Relaxed structures from a DFT study of SiBr4 adsorbed on bare monoclinic ZrO2(-111)

They can include metastable forms and reference structures, such as a clean host or a free molecule. Learned potentials proposed many of the starting structures, and made any amorphous part.

A slab (Br4O72SiZr36), relaxed in r2SCAN+rVV10 with the first 36 atoms held:
113
Lattice="11.9703 0 0 -4.9808 11.1149 0 0 0 30" pbc="T T F"
O 8.003 3.232 5
O 2.352 6.937 5
O -3.298 10.642 5
O 10.682 0.442 5.446
O 5.032 4.147 5.446
O -0.619 7.852 5.446
O 4.436 0.532 5.537
O -1.214 4.237 5.537
O 5.106 7.942 5.537
O 8.232 0.659 5.926
Zr 9.528 2.347 5.899
O 2.582 4.364 5.926
Zr 3.877 6.052 5.899
O -3.069 8.069 5.926
Zr -1.773 9.757 5.899
O 1.8 2.027 6.142
O 8.12 5.732 6.142
O 2.47 9.437 6.142
Zr 3.832 2.599 6.155
Zr -1.819 6.304 6.155
Zr 4.501 10.009 6.155
Zr 6.307 0.128 6.431
Zr 0.589 0.353 6.428
Zr 0.657 3.833 6.431
Zr 6.909 4.058 6.428
Zr 6.976 7.538 6.431
Zr 1.258 7.763 6.428
O 5.876 2.143 6.948
O 0.226 5.848 6.948
O 6.546 9.553 6.948
O -0.562 2.257 7.149
O 5.758 5.962 7.149
O 0.108 9.667 7.149
O 8.593 3.098 7.498
O 2.943 6.803 7.498
O -2.708 10.508 7.498
O 3.778 2.938 8.14
O -1.872 6.68 8.139
O 4.433 10.372 8.12
O 6.68 0.222 8.504
O 1.053 3.9 8.513
O 7.361 7.612 8.515
O 0.251 0.304 8.731
O 6.578 4.02 8.733
O 0.912 7.715 8.738
Zr 5.542 2.068 9.047
Zr -0.11 5.767 9.04
O -1.399 4.178 9.147
Zr 6.208 9.485 9.068
O 4.928 7.876 9.234
O 4.249 0.474 9.252
Zr -0.272 2.273 9.293
Zr 6.044 5.995 9.289
Zr 0.402 9.709 9.297
Zr 8.63 3.634 9.5
Zr 2.963 7.313 9.503
Zr -2.686 10.97 9.535
O 9.745 1.75 9.61
O 4.068 5.424 9.555
O -1.53 9.122 9.615
Zr 8.45 0.143 9.738
Zr 2.805 3.834 9.744
Zr -2.851 7.553 9.775
O 1.833 1.839 10.106
O 8.113 5.629 10.106
O 2.44 9.31 10.075
O 7.301 1.994 10.294
O 1.646 5.688 10.286
O -3.975 9.384 10.261
O 5.144 10.38 10.59
O 4.608 2.992 10.669
O -1.105 6.584 10.669
O -0.194 2.915 11.267
O 5.995 6.311 11.328
O 0.434 10.254 11.326
O 8.922 3.65 11.624
O 3.254 7.345 11.643
O 2.477 3.777 11.835
O 8.119 0.071 11.876
O -3.112 7.547 11.91
O -2.329 10.874 11.868
O 0.149 0.218 12.12
Zr 1.451 1.821 12.337
O 6.293 8.88 12.336
Zr 2.113 9.253 12.35
Zr 7.736 2.107 12.356
Zr 7.746 5.568 12.384
Zr 2.048 5.768 12.355
Zr -3.784 9.485 12.48
Zr 4.529 3.38 12.637
Zr -1.085 6.876 12.649
O 0.878 7.579 12.555
Zr 5.168 10.727 12.616
O 6.603 3.894 12.78
Zr 4.57 0.006 12.931
O 5.799 1.589 12.872
Zr -1.175 3.51 12.886
O 0.153 5.21 12.923
Zr 5.107 7.275 12.871
O 9.585 1.695 13.238
O 3.351 1.842 13.309
O -2.322 5.39 13.349
O 3.903 5.381 13.28
O 3.99 9.149 13.35
O 0.341 2.575 13.764
O 6.709 6.525 13.777
O -1.8 8.759 13.79
O 1.013 10.062 13.8
Br 7.067 10.32 14.904
Si -1.541 8.722 15.389
Br 0.255 7.489 15.796
Br -1.272 10.833 16.021
Br -3.108 7.744 16.549

A slab (Br4O72SiZr36), relaxed in r2SCAN+rVV10 with the first 36 atoms held:
113
Lattice="11.9703 0 0 -4.9808 11.1149 0 0 0 30" pbc="T T F"
O 8.003 3.232 5
O 2.352 6.937 5
O -3.298 10.642 5
O 10.682 0.442 5.446
O 5.032 4.147 5.446
O -0.619 7.852 5.446
O 4.436 0.532 5.537
O -1.214 4.237 5.537
O 5.106 7.942 5.537
O 8.232 0.659 5.926
Zr 9.528 2.347 5.899
O 2.582 4.364 5.926
Zr 3.877 6.052 5.899
O -3.069 8.069 5.926
Zr -1.773 9.757 5.899
O 1.8 2.027 6.142
O 8.12 5.732 6.142
O 2.47 9.437 6.142
Zr 3.832 2.599 6.155
Zr -1.819 6.304 6.155
Zr 4.501 10.009 6.155
Zr 6.307 0.128 6.431
Zr 0.589 0.353 6.428
Zr 0.657 3.833 6.431
Zr 6.909 4.058 6.428
Zr 6.976 7.538 6.431
Zr 1.258 7.763 6.428
O 5.876 2.143 6.948
O 0.226 5.848 6.948
O 6.546 9.553 6.948
O -0.562 2.257 7.149
O 5.758 5.962 7.149
O 0.108 9.667 7.149
O 8.593 3.098 7.498
O 2.943 6.803 7.498
O -2.708 10.508 7.498
O 3.77 2.948 8.136
O -1.882 6.653 8.136
O 4.45 10.381 8.136
O 6.696 0.218 8.514
O 1.044 3.912 8.515
O 7.366 7.628 8.512
O 0.243 0.313 8.74
O 6.559 4.007 8.729
O 0.913 7.718 8.743
Zr 5.539 2.062 9.046
Zr -0.106 5.779 9.037
Zr 6.219 9.482 9.062
O 4.25 0.469 9.208
O -1.393 4.169 9.218
O 4.92 7.883 9.178
Zr -0.286 2.296 9.316
Zr 6.044 6.002 9.28
Zr 0.395 9.714 9.318
Zr 8.611 3.613 9.5
Zr 2.969 7.323 9.518
Zr -2.686 10.984 9.503
O 9.746 1.726 9.627
O 4.09 5.428 9.598
O -1.557 9.128 9.587
Zr 2.808 3.85 9.743
Zr 8.455 0.115 9.761
Zr -2.865 7.552 9.771
O 1.787 1.875 10.088
O 8.089 5.596 10.06
O 2.454 9.305 10.074
O 7.301 1.986 10.296
O 1.648 5.686 10.292
O -3.992 9.403 10.3
O -1.093 6.631 10.645
O 4.57 2.952 10.653
O 5.204 10.317 10.663
O 6.056 6.536 11.295
O 0.439 10.233 11.335
O -0.215 2.811 11.379
O 8.928 3.661 11.639
O 3.271 7.339 11.646
O -2.366 11.074 11.661
O 2.456 3.744 11.837
O 8.126 0.056 11.875
O -3.235 7.471 11.854
Zr 1.545 1.746 12.251
O 0.193 0.215 12.435
Zr 7.666 2.059 12.364
Zr 7.73 5.588 12.356
Zr 2.049 5.749 12.375
Zr 2.101 9.247 12.381
Zr -3.57 9.487 12.468
Zr 4.532 3.334 12.63
O 6.558 3.883 12.603
Zr -1.096 6.985 12.608
O 0.936 7.526 12.671
Zr 5.195 10.721 12.657
O 5.781 1.546 12.939
Zr -1.315 3.608 12.854
O 0.144 5.138 12.939
Zr 5.13 7.296 12.897
O 6.45 8.973 12.886
O -1.523 8.939 12.954
Zr -0.52 10.944 13.004
O 9.577 1.719 13.213
O 3.333 1.821 13.299
O 3.912 5.36 13.261
O -2.35 5.46 13.293
O 3.988 9.152 13.351
O 6.643 6.38 13.796
O 1.039 10.062 13.834
O 0.336 2.476 13.996
Br -2.789 10.576 14.934
Si -0.113 2.119 15.483
Br 10.818 0.154 15.74
Br 10.265 3.664 15.888
Br 1.411 2.393 17.017

A slab (Br4O72SiZr36), relaxed in r2SCAN+rVV10 with the first 36 atoms held:
113
Lattice="11.9703 0 0 -4.9808 11.1149 0 0 0 30" pbc="T T F"
O 8.003 3.232 5
O 2.352 6.937 5
O -3.298 10.642 5
O 10.682 0.442 5.446
O 5.032 4.147 5.446
O -0.619 7.852 5.446
O 4.436 0.532 5.537
O -1.214 4.237 5.537
O 5.106 7.942 5.537
O 8.232 0.659 5.926
Zr 9.528 2.347 5.899
O 2.582 4.364 5.926
Zr 3.877 6.052 5.899
O -3.069 8.069 5.926
Zr -1.773 9.757 5.899
O 1.8 2.027 6.142
O 8.12 5.732 6.142
O 2.47 9.437 6.142
Zr 3.832 2.599 6.155
Zr -1.819 6.304 6.155
Zr 4.501 10.009 6.155
Zr 6.307 0.128 6.431
Zr 0.589 0.353 6.428
Zr 0.657 3.833 6.431
Zr 6.909 4.058 6.428
Zr 6.976 7.538 6.431
Zr 1.258 7.763 6.428
O 5.876 2.143 6.948
O 0.226 5.848 6.948
O 6.546 9.553 6.948
O -0.562 2.257 7.149
O 5.758 5.962 7.149
O 0.108 9.667 7.149
O 8.593 3.098 7.498
O 2.943 6.803 7.498
O -2.708 10.508 7.498
O 3.771 2.966 8.139
O -1.872 6.665 8.128
O 4.449 10.379 8.139
O 6.702 0.218 8.512
O 1.046 3.912 8.517
O 7.36 7.632 8.507
O 0.25 0.318 8.733
O 6.556 4.011 8.737
O 0.912 7.715 8.745
Zr 5.54 2.072 9.042
Zr -0.089 5.773 9.056
Zr 6.204 9.482 9.05
O 4.254 0.467 9.17
O -1.395 4.17 9.197
O 4.913 7.889 9.195
Zr -0.292 2.3 9.3
Zr 6.04 6.018 9.304
Zr 0.408 9.704 9.301
Zr 8.609 3.618 9.499
Zr 2.957 7.307 9.539
Zr -2.668 11.002 9.482
O 9.739 1.732 9.612
O 4.1 5.43 9.606
O -1.543 9.129 9.624
Zr -2.854 7.531 9.736
Zr 8.452 0.125 9.766
Zr 2.801 3.872 9.768
O 1.79 1.886 10.073
O 8.083 5.603 10.06
O 2.47 9.303 10.076
O 7.302 1.992 10.299
O 1.654 5.682 10.3
O -3.993 9.402 10.279
O -1.145 6.583 10.639
O 4.543 2.916 10.659
O 5.255 10.374 10.666
O 6.076 6.585 11.319
O 0.473 10.3 11.299
O -0.228 2.8 11.368
O 8.958 3.66 11.632
O -2.357 11.075 11.62
O 3.279 7.341 11.678
O -3.179 7.489 11.838
O 8.136 0.069 11.87
O 2.427 3.748 11.88
Zr 1.57 1.771 12.213
O 0.818 7.604 12.32
Zr 7.7 2.065 12.372
Zr 7.712 5.599 12.366
Zr 2.131 9.223 12.39
Zr -3.611 9.48 12.357
Zr 2.067 5.789 12.486
O 0.276 0.222 12.588
Zr 4.551 3.294 12.629
O 6.586 3.871 12.576
Zr -1.13 7.039 12.601
Zr 5.222 10.748 12.655
Zr -1.296 3.645 12.843
O 0.107 5.223 12.912
O 6.475 8.982 12.918
Zr -0.472 10.952 12.915
O 5.816 1.536 12.972
O 4.106 5.252 13.036
Zr 5.092 7.273 12.972
O -1.729 9.09 13.237
O 3.31 1.72 13.346
O 9.602 1.733 13.251
O -2.357 5.479 13.298
O 4.043 9.224 13.299
O 6.664 6.388 13.82
O 1.006 10.013 13.808
O 0.414 2.586 13.941
Br 2.547 6.95 14.92
Si 0.12 2.239 15.465
Br 11.352 0.157 15.77
Br -1.528 3.646 16.003
Br 1.838 2.55 16.771
